First-principles data

Within r2SCAN+D3(BJ)-ATM, Mg3WRh4 [I4/mmm] is found to have a theoretical band gap of 0.0 eV.
Within HSE, CuIr4RuW2 [No. 156] is found to have a theoretical band gap of 0.0 eV.
Within r²SCAN, the neutral yttrium self-interstitial (Y_i) in CuGaMg3PdY3 [No. 143] (supercell size: 27 atoms) is found to have a density of states within about 0.4 eV of the Fermi level of 0.609 states/eV per atom.
Within r²SCAN, C3Hf2V [No. 139] is found to have a lattice constant a of 3.197 Å, a lattice constant c of 13.38 Å, a density of 10.78 g/cm³, a mean distance to the nearest neighbour of 2.158 Å and a shortest distance between two atoms of 2.134 Å.
A (010) slab of Cu2GeHgSSe3 [No. 8] (d_slab = 16.1 Å) was studied in r²SCAN, where its mean distance to the nearest neighbour equals 2.335 Å, its distance between the film's outermost nuclei equals 16.35 Å and its shortest distance between two atoms equals 2.123 Å.
A (100) slab of Mo2Ta3W [No. 65] (d_slab = 6.9 Å) was studied in EAM (force field), where its surface energy equals 2.2 J/m2.
Within HSE, a neutral lithium vacancy (V_Li) in CrLiS2 [No. 12] (supercell size: 32 atoms) (remark: doubtful: the k-mesh, or the interpolation on it, may be too coarse) is found to have a theoretical widest gap near the Fermi level of 2.058 eV.
Within EAM (force field), a (100) slab of Co3Ni2Pt3 [No. 71] (d_slab = 9.1 Å) is found to have a surface energy of 2.4 J/m2.
Hafnium on the lanthanum site (Hf_La) (19-fold site) in La2O9SiTi2 [No. 12] (1 in every 4 substituted) was studied in GGA-PBEsol (remark: doubtful), where its substitution energy equals 1.7 eV.
Within r²SCAN, AgAlCdS4Zn [No. 82] is found to have a mean electron mass of 0.21 m_e.
Within LDA, silver on the palladium site (Ag_Pd) in Co5Pd [No. 164] (25% Ag-doped) is found to have a density of states within about 0.4 eV of the Fermi level of 1.071 states/eV per atom, a spin polarisation near the Fermi level of -43.53 %, a net spin moment of the cell of 32.7 μB and a largest spin moment on one atom of 1.717 μB.
Cu10Sn5Te13I2 [Cm] (middle pair) was studied in r²SCAN, where its shortest distance between the two I atoms equals 5.452 Å.
Within r²SCAN, the (100) surface of Y2Pt2Bi [P4/mbm] (7.9 Å film) is found to have a work function of 3.4 eV.
CaTaNO2 [Pmc21] was studied in GGA-PBEsol, where its volume equals 12 Å³/atom.
Within HSE, cobalt on the iron site (Co_Fe) in FePd3 [No. 194] (1 in every 6 substituted) is found to have a density of states within about 0.4 eV of the Fermi level of 0.435 states/eV per atom, a spin polarisation near the Fermi level of -47.10 %, a net spin moment of the cell of 24.43 μB and a largest spin moment on one atom of 3.812 μB.
Neutral antisite yttrium on the magnesium sublattice (Y_Mg) (next to 10 Mg, 1 Mn and 1 Y) in Mg14MnY [No. 187] (supercell size: 32 atoms) was studied in r²SCAN, where its density of states within about 0.4 eV of the Fermi level equals 0.504 states/eV per atom, its spin polarisation near the Fermi level equals -7.61 %, its net spin moment of the cell equals 8.624 μB and its largest spin moment on one atom equals 4.159 μB.
Within optB88-vdW, ordered Sn0.25Ge0.75 [No. 63] is found to have a volume of 28 Å³/atom.
Within SevenNet-0 (machine-learned potential), iodine on the tellurium site (I_Te) in ordered ScTe0.5Se0.5 [No. 194] (1 in every 8 substituted) is found to have a substitution energy of 1.0 eV.
Within r2SCAN+rVV10, a neutral Ni vacancy (next to 7 Ni, 2 Pd and 3 Pt) in PtPdNi3 [C2/m] (30-atom cell, from the pure elements) (remark: doubtful: it includes the strain energy of another functional's geometry) is found to have a defect formation energy of 1.6 eV.
A sheet of HfSSe [C2/c] (2 layers) was studied in r²SCAN, where its theoretical band gap equals 1.2 eV.
As2Sn2Te5 [No. 164] was studied in rVV10, where its elastic constant C13 equals 28.86 GPa, its elastic constant C33 equals 51.38 GPa, its elastic constant C44 equals 36.14 GPa and its Poisson's ratio (Hill average) equals 0.242.
Hg substituting for Al (site 1 of 2) in D022 TiAl3 [I4/mmm] (1 in 27) was studied in MACE-MPA-0 (machine-learned potential), where its substitution energy equals 1.4 eV.
Ge substituting for In in antiperovskite Sc3InN [Pm-3m] (1 in 7) was studied in PET-OMat-S (machine-learned potential), where its substitution energy equals -0.2 eV.
Within HSE, BaGaMg [No. 129] is found to have a density of states within about 0.4 eV of the Fermi level of 0.571 states/eV per atom.
A (010) slab of Ag5In2Sn2 [No. 2] (d_slab = 5.1 Å) was studied in HISS, where its theoretical band gap equals 0.0 eV.
Beryllium on the copper site (Be_Cu) in tetra-auricupride (AuCu) (1 in every 16 substituted) was studied in r2SCAN+SOC, where its density of states within about 0.4 eV of the Fermi level equals 0.286 states/eV per atom.
Within GGA-PBEsol, a (10-11) slab of Au2Pd [No. 166] (d_slab = 13.5 Å) is found to have a work function of 5.2 eV.
Within GGA-PBEsol, GaMnRuTa [No. 216] is found to have a density of states within about 0.2 eV of the Fermi level of 0.842 states/eV per atom, a mean Fermi velocity of 2.093 10⁵ m/s, a spin polarisation near the Fermi level of -81.12 %, a shear modulus (Hill average) of 106.8 GPa, a Young's modulus (Hill average) of 279.4 GPa and an elastic constant C11 of 348.5 GPa.
Cl6HOs [No. 12] was studied in rev-vdW-DF2, where its largest spin moment on one atom equals 1.746 μB.
A (100) slab of AuNa3O2 [No. 136] (d_slab = 4.8 Å) was studied in r2SCAN+D3(BJ)-ATM, where its surface energy equals 0.7 J/m2.
GaNZr3 [No. 63] was studied in r²SCAN, where its density of states within about 0.4 eV of the Fermi level equals 0.543 states/eV per atom.
AlO6Sc2V [No. 146] was studied in HSE, where its lattice constant a equals 5.121 Å and its lattice constant c equals 13.60 Å.